* methylated amorphous SiO2 (a model of SiOCH), with 2.8 Si-CH3 and 1.4 OH per nm², MoF6 adsorbed, 1.45 nm² cell: transition-state theory on rev-vdW-DF2//r²SCAN+rVV10 (remark: not checked against measurements; one patch of a glass that a learned potential made; the slab may have a lower form) Arrhenius activation energy Ea,des for desorption of the intact molecule, T = 250 °C 0.28 eV, decadic logarithm of the molecular desorption rate constant in s⁻¹ at 150 °C 12.1, decadic logarithm of the molecular desorption rate constant in s⁻¹ at 250 °C 12.8
* amorphous Si3N4 with 4.3 NH2 and 4.3 NH per nm², CF3COOH adsorbed, 1.16 nm² cell: transition-state theory on r²SCAN+rVV10 (remark: not checked against measurements; one patch of a glass that a learned potential made; the slab has a lower form) Arrhenius activation energy Ea,des for desorption of the intact molecule, T = 250 °C 0.89 eV, base-10 logarithm of the Arrhenius A factor for non-dissociative desorption in s⁻¹ at 250 °C 17.4, decadic logarithm of the molecular desorption rate constant in s⁻¹ at 150 °C 6.8, decadic logarithm of the molecular desorption rate constant in s⁻¹ at 250 °C 8.8, decadic logarithm of the molecular desorption rate constant in s⁻¹ at 350 °C 10.2, decadic logarithm of the molecular desorption rate constant in s⁻¹ at 450 °C 11.1
* clean tungsten (110) surface, HfCl4 adsorbed on a full inhibitor layer of (dimethylamino)trimethylsilane (bound by SiMe3(NMe2) → SiC5H14N* + ½ H2; 2.0 per nm²), less one molecule per cell,, 1.48 nm² surface unit cell: transition-state theory on rev-vdW-DF2//r²SCAN+rVV10 (remark: not checked against measurements; with estimated vibrations) Arrhenius activation energy Ea,des for desorption of the intact molecule, T = 250 °C 3.24 eV, decadic logarithm of the molecular desorption rate constant in s⁻¹ at 150 °C -20.3, decadic logarithm of the molecular desorption rate constant in s⁻¹ at 250 °C -12.9, decadic logarithm of the molecular desorption rate constant in s⁻¹ at 350 °C -7.9